DFT results

With r²SCAN, we obtain for double perovskite OsZnSr2O6 a formation enthalpy of -2.2 eV/atom. Calculations on the Al3Zn(221) surface (space group Pm-3m, cubic) with r²SCAN yield a work function φ of 4.1 eV.